First-principles data

According to RPBE at r2SCAN's lattice, Ti on the Mg site adjacent to N on the O site in B1 MgO (defect charge +1, tetragonal C4v symmetry) has a length of the defect's N-Ti bond of 1.816 angstrom.